Computed values

Compound	Space group	Method	Result
scandium phosphate (ScPO4)	F-43m	r²SCAN	net magnetic moment μ 0.0 μ_B/atom
RaBa2Br6	I4/mmm	r2SCAN+rVV10	density 4.71 g/cm3; energy above the lowest-energy combination of other phases 24 meV atom⁻¹; cohesive energy 4.19 eV per atom